r2SCAN meta-GGA predicts that an In atom (with a share of the trapped electrons; neighbours O at 2.05, 2.21 and 2.22 Å; nearest metal Zn at 2.71 Å; 3.73 Å from the defect) at interstitial H (charge -1; as a hydroxyl; nearest metals In at 2.7 Å, Zn at 2.7 Å, Zn at 2.7 Å, Ga at 2.9 Å and Zn at 3.0 Å) in amorphous In-Ga-Zn oxide (In:Ga:Zn = 2:1:2) (remark: such values missed their lab check, which had only other elements; a learned potential made the glass; metals trap two of the electrons, and in HSE06 such forms are almost never as stable as charge +1; includes a lasting rearrangement of the glass) has a ¹¹⁵In NQCC (C_Q) of -419 MHz and a quadrupolar asymmetry parameter ηQ of 0.39.
r2SCAN meta-GGA predicts that an In atom (bonded to 5 O at 2.12 to 2.27 Å) in a-InGaO (In:Ga = 3:1) (quenched structure 6, no defects) (remark: such values missed their lab check, which had only other elements; a learned potential made the glass) has a ¹¹⁵In NQCC (C_Q) of -111 MHz and a quadrupolar asymmetry parameter ηQ of 0.51.
LAK on r²SCAN geometries gives an In atom (bonded to 6 O; 2.76 Å from the defect) at interstitial H (charge -1; as a hydroxyl; nearest metals In at 2.4 Å, In at 2.7 Å, In at 2.8 Å, In at 2.8 Å and Zn at 3.2 Å) in amorphous In-Zn oxide (In:Zn = 5:1) (remark: such values missed their lab check, which had only other elements; a learned potential made the glass; it may ionize in a larger cell; metals trap two of the electrons, and in HSE06 such forms are almost never as stable as charge +1; includes a lasting rearrangement of the glass) a ¹¹⁵In NQCC (C_Q) of 280 MHz.
HSE06 on r²SCAN geometries predicts that an In atom (bonded to 5 O; to 6 O without the defect; 3.65 Å from the defect) at an O vacancy holding one H (charge +1; as H on metal; the missing O was bonded to 2 In and 2 Ga; nearest metals Ga at 1.8 Å, Ga at 2.6 Å, In at 2.7 Å, Ga at 3.5 Å and Ga at 3.5 Å) in a-InGaO (In:Ga = 2:1) (remark: such values missed their lab check, which had only other elements; a learned potential made the glass; includes a lasting rearrangement of the glass) has a ¹¹⁵In NQCC (C_Q) of -293 MHz.
r2SCAN meta-GGA gives an In atom (bonded to 5 O; to 6 O without the defect; 2.32 Å from the defect) at an O vacancy (charge +2; the missing O was bonded to 1 In and 3 Zn; nearest metals Zn at 1.9 Å, Zn at 2.3 Å, In at 2.3 Å, Zn at 2.6 Å and Zn at 2.9 Å) in a-InZnO (In:Zn = 1:2) (remark: such values missed their lab check, which had only other elements; a learned potential made the glass) a ¹¹⁵In NQCC (C_Q) of -149 MHz and a quadrupolar asymmetry parameter ηQ of 0.40.
HSE06 on r²SCAN geometries predicts that an In atom (bonded to 6 O; 2.49 Å from the defect) at interstitial H (charge -1; as a hydroxyl; nearest metals In at 2.5 Å, In at 2.5 Å, In at 2.6 Å, In at 2.8 Å and Ga at 3.0 Å) in amorphous In-Ga oxide (In:Ga = 1:1) (remark: such values missed their lab check, which had only other elements; a learned potential made the glass; metals trap two of the electrons, and in HSE06 such forms are almost never as stable as charge +1; includes a lasting rearrangement of the glass) has a ¹¹⁵In NQCC (C_Q) of -239 MHz.
HSE06 on r²SCAN geometries gives an In atom (bonded to 6 O at 2.07 to 2.40 Å) in amorphous multicomponent oxide with In, Ga and Zn cations in a mole ratio of 2:3:1 (quenched structure 4, no defects) (remark: such values missed their lab check, which had only other elements; a learned potential made the glass) a ¹¹⁵In NQCC (C_Q) of 268 MHz.
HSE06 on r²SCAN geometries gives an In atom (bonded to 5 O; 3.83 Å from the defect) at an O vacancy (charge 0; the missing O was bonded to 1 In, 2 Ga and 1 Zn; nearest metals In at 1.6 Å, Ga at 1.6 Å, Ga at 2.7 Å, Zn at 3.1 Å and Ga at 3.2 Å) in amorphous multicomponent oxide with In, Ga and Zn cations in a mole ratio of 3:2:1 (remark: such values missed their lab check, which had only other elements; a learned potential made the glass; the structure isn't a minimum in HSE06) a ¹¹⁵In NQCC (C_Q) of -237 MHz.
r2SCAN meta-GGA predicts that an In atom (bonded to 6 O; 2.79 Å from the defect) at an O vacancy (charge +2; the missing O was bonded to 1 In and 2 Ga; nearest metals Ga at 2.0 Å, In at 2.1 Å, In at 2.8 Å, Ga at 3.0 Å and Ga at 3.1 Å) in InGaZnO₄ quenched into the amorphous state at 270 K ps⁻¹ (remark: such values missed their lab check, which had only other elements; a learned potential made the glass) has a ¹¹⁵In NQCC (C_Q) of 54 MHz and a quadrupolar asymmetry parameter ηQ of 0.81.
r2SCAN meta-GGA predicts that an In atom (bonded to 6 O at 2.11 to 2.41 Å) in amorphous In-Ga oxide (In:Ga = 1:2) (defect-free, quenched sample 7) (remark: such values missed their lab check, which had only other elements; a learned potential made the glass; the sign means little, as η is near 1) has a ¹¹⁵In NQCC (C_Q) of -139 MHz and a quadrupolar asymmetry parameter ηQ of 0.97.
HSE06 on r²SCAN geometries gives an In atom (with a share of the trapped electrons; neighbours O at 2.01, 2.15, 2.17 and 2.36 Å; nearest metal Ga at 2.63 Å; 1.63 Å from the defect) at an O vacancy with one H 4.0 Å away (charge -1; as H on metal; the missing O was bonded to 2 In and 2 Zn; the metals nearest to the vacant site are Ga at 1.6 Å, In at 1.6 Å, Zn at 2.1 Å, Ga at 3.2 Å and Zn at 3.4 Å) in amorphous multicomponent oxide with In, Ga and Zn cations in a mole ratio of 3:1:1 (remark: such values missed their lab check, which had only other elements; a learned potential made the glass; it may ionize in a larger cell; metals trap two of the electrons, and in HSE06 such forms are almost never as stable as charge +1) a ¹¹⁵In NQCC (C_Q) of 216 MHz and a quadrupolar asymmetry parameter ηQ of 0.57.
LAK on r²SCAN geometries predicts that an In atom (bonded to 5 O; 3.11 Å from the defect) at interstitial H (charge +1; as a hydroxyl; nearest metals Zn at 2.4 Å, Zn at 2.5 Å, Zn at 2.5 Å, Zn at 2.6 Å and Zn at 2.6 Å) in a-InZnO (In:Zn = 1:5) (remark: such values missed their lab check, which had only other elements; a learned potential made the glass; includes a lasting rearrangement of the glass) has a ¹¹⁵In NQCC (C_Q) of -117 MHz.
LAK on r²SCAN geometries gives an In atom (bonded to 4 O and 1 H; to 5 O without the defect; 1.91 Å from the defect) at interstitial H (charge -1; as H on metal; nearest metals In at 1.8 Å, In at 1.9 Å, In at 3.0 Å, In at 3.4 Å and Zn at 3.7 Å) in a-InZnO (In:Zn = 2:1) (remark: such values missed their lab check, which had only other elements; a learned potential made the glass; usually not the lowest form at this charge; includes a lasting rearrangement of the glass) a ¹¹⁵In NQCC (C_Q) of 98 MHz.
r2SCAN meta-GGA gives an In atom (bonded to 6 O at 2.14 to 2.24 Å) in amorphous multicomponent oxide with In, Ga and Zn cations in a mole ratio of 1:4:1 (quenched structure 8, no defects) (remark: such values missed their lab check, which had only other elements; a learned potential made the glass) a ¹¹⁵In NQCC (C_Q) of -121 MHz and a quadrupolar asymmetry parameter ηQ of 0.40.
HSE06 on r²SCAN geometries gives an In atom (bonded to 6 O; to 5 O without the defect; 3.42 Å from the defect) at an O vacancy holding two H (charge +2; as one H on metal and a hydroxyl; the missing O was bonded to 4 Zn; nearest metals Zn at 1.9 Å, Zn at 1.9 Å, Zn at 2.1 Å, Zn at 3.2 Å and Zn at 3.4 Å) in a-InZnO (In:Zn = 1:3) (remark: such values missed their lab check, which had only other elements; a learned potential made the glass) a ¹¹⁵In NQCC (C_Q) of -233 MHz.
HSE06 on r²SCAN geometries gives an In atom (bonded to 6 O; 3.99 Å from the defect) at interstitial H (charge -1; as H on metal; nearest metals In at 1.8 Å, In at 3.1 Å, In at 3.4 Å, In at 3.5 Å and In at 3.5 Å) in amorphous multicomponent oxide with In, Ga and Zn cations in a mole ratio of 4:1:1 (remark: such values missed their lab check, which had only other elements; a learned potential made the glass; usually not the lowest form at this charge) a ¹¹⁵In NQCC (C_Q) of 238 MHz.
HSE06 on r²SCAN geometries predicts that an In atom (bonded to 6 O at 2.10 to 2.58 Å) in amorphous multicomponent oxide with In, Ga and Zn cations in a mole ratio of 2:1:3 (quenched structure 6, no defects) (remark: such values missed their lab check, which had only other elements; a learned potential made the glass) has a ¹¹⁵In NQCC (C_Q) of 190 MHz.
r2SCAN meta-GGA predicts that an In atom (bonded to 4 O and 1 H; to 5 O without the defect; 2.26 Å from the defect) at an O vacancy holding one H (charge +1; as H on metal; the missing O was bonded to 3 In and 1 Ga; nearest metals Ga at 1.7 Å, In at 2.4 Å, In at 2.4 Å, In at 2.8 Å and Zn at 3.5 Å) in amorphous multicomponent oxide with In, Ga and Zn cations in a mole ratio of 5:1:6 (remark: such values missed their lab check, which had only other elements; a learned potential made the glass) has a ¹¹⁵In NQCC (C_Q) of -212 MHz and a quadrupolar asymmetry parameter ηQ of 0.22.
HSE06 on r²SCAN geometries predicts that an In atom (bonded to 5 O; to 6 O without the defect; 2.54 Å from the defect) at an O vacancy holding two H (charge 0; as two H on metals; the missing O was bonded to 4 In; nearest metals In at 2.1 Å, In at 2.2 Å, In at 2.5 Å, In at 2.5 Å and Ga at 3.6 Å) in amorphous multicomponent oxide with In, Ga and Zn cations in a mole ratio of 3:1:2 (remark: such values missed their lab check, which had only other elements; a learned potential made the glass) has a ¹¹⁵In NQCC (C_Q) of 241 MHz.
HSE06 on r²SCAN geometries gives an In atom (bonded to 6 O at 2.13 to 2.23 Å) (the higher in coupling of 2 such) in In₂O₃ (amorphous) (quenched structure 6, no defects) (remark: such values missed their lab check, which had only other elements; a learned potential made the glass) a ¹¹⁵In NQCC (C_Q) of 161 MHz.
HSE06 on r²SCAN geometries gives an In atom (bonded to 5 O; to 6 O without the defect; 2.24 Å from the defect) at an O vacancy with one H 2.7 Å away (charge -1; as H on metal; the missing O was bonded to 3 In; the metals nearest to the vacant site are Ga at 1.6 Å, In at 2.1 Å, In at 2.1 Å, In at 2.2 Å and In at 3.9 Å) in amorphous multicomponent oxide with In, Ga and Zn cations in a mole ratio of 10:1:1 (remark: such values missed their lab check, which had only other elements; a learned potential made the glass; it may ionize in a larger cell; metals trap two of the electrons, and in HSE06 such forms are almost never as stable as charge +1) a ¹¹⁵In NQCC (C_Q) of -269 MHz.
LAK on r²SCAN geometries gives an In atom (bonded to 6 O; 2.72 Å from the defect) at interstitial H (charge -1; as a hydroxyl; nearest metals In at 2.5 Å, In at 2.5 Å, In at 2.7 Å, Zn at 2.8 Å and In at 2.9 Å) in a-InZnO (In:Zn = 1:1) (remark: such values missed their lab check, which had only other elements; a learned potential made the glass; it may ionize in a larger cell; metals trap two of the electrons, and in HSE06 such forms are almost never as stable as charge +1) a ¹¹⁵In NQCC (C_Q) of 192 MHz.
r2SCAN meta-GGA gives an In atom (bonded to 6 O; 3.72 Å from the defect) at an O vacancy holding two H (charge 0; as two H on metals; the missing O was bonded to 1 In, 1 Ga and 2 Zn; nearest metals In at 2.1 Å, Zn at 2.1 Å, Zn at 2.1 Å, Ga at 2.5 Å and Zn at 3.4 Å) in amorphous In-Ga-Zn oxide (In:Ga:Zn = 1:1:2) (remark: such values missed their lab check, which had only other elements; a learned potential made the glass) a ¹¹⁵In NQCC (C_Q) of 153 MHz and a quadrupolar asymmetry parameter ηQ of 0.38.